First-principles data

Sn₂In₂Ba (#139)
functional: r²SCAN
N(E_F): 0.41 per eV per atom

CoFeSi₂ (#8)
functional: r²SCAN
N(E_F): 0.40 per eV per atom

SnAuS₂ (#166)
functional: r2SCAN+rVV10
N(E_F): 0.43 per eV per atom

RuY₂GeSi (#12)
functional: r²SCAN
N(E_F): 0.49 per eV per atom

La₃Ge₅ (#43)
functional: r²SCAN
N(E_F): 0.50 per eV per atom

BePt₄Th₂Si₃ (#115)
functional: r²SCAN
N(E_F): 0.54 per eV per atom

TaIn₂F₈ (#2)
functional: r2SCAN+rVV10
N(E_F): 0.15 per eV per atom

IrCoMg₄La₂ (#38)
functional: r²SCAN
N(E_F): 0.53 per eV per atom

MoW₃Ta₄ (#47)
functional: r²SCAN
N(E_F): 0.78 per eV per atom

SnPd₈As₂ (#12)
functional: r²SCAN
N(E_F): 0.42 per eV per atom

Rh₂YLa (#123)
functional: r²SCAN
N(E_F): 0.53 per eV per atom

Mg₇Y (#187)
functional: r²SCAN
N(E_F): 0.56 per eV per atom

IrFe₄Ti₅ (#123)
functional: r²SCAN
N(E_F): 0.55 per eV per atom

Nb₃Ta₂Zr (#123)
functional: r²SCAN
N(E_F): 1.54 per eV per atom

Ni₃Mo₃C (#227)
functional: r²SCAN
N(E_F): 1.10 per eV per atom

Ni2AlP (P21/c)
functional: r²SCAN
N(E_F): 0.28 per eV per atom

Ga₂Pd₃Hf (#164)
functional: r²SCAN
N(E_F): 0.39 per eV per atom

Tl₂PdEu (#63)
functional: r²SCAN
N(E_F): 0.62 per eV per atom

Ga₅PtMg (#123)
functional: r²SCAN
N(E_F): 0.32 per eV per atom

Tc₂O₅ (#15)
functional: r²SCAN
N(E_F): 0.50 per eV per atom

Ir₃Y₂Ge₅ (#36)
functional: r²SCAN
N(E_F): 0.36 per eV per atom

PbCuDy (#186)
functional: r²SCAN
N(E_F): 0.12 per eV per atom

Pd2AgZn9 (P4/mmm)
functional: r²SCAN
N(E_F): 0.28 per eV per atom

AlTa₄P (#124)
functional: r²SCAN
N(E_F): 0.46 per eV per atom

Sn₃PtPd₄Ba₂ (#115)
functional: r²SCAN
N(E_F): 0.61 per eV per atom

AgCuBa₂ (#26)
functional: r²SCAN
N(E_F): 0.62 per eV per atom

Ga₂InCa₈ (#71)
functional: r²SCAN
N(E_F): 0.30 per eV per atom

Sr5Mg2In (Pbam)
functional: r²SCAN
N(E_F): 0.77 per eV per atom

Ba5YS6 (C2/m)
functional: r2SCAN+rVV10
N(E_F): 0.22 per eV per atom

AuRh₂Sc₄ (#166)
functional: r²SCAN
N(E_F): 0.44 per eV per atom

NbFePt14 (P4/mmm)
functional: r²SCAN
N(E_F): 0.93 per eV per atom

Ga₃Au₂Ti₃ (#71)
functional: r²SCAN
N(E_F): 0.57 per eV per atom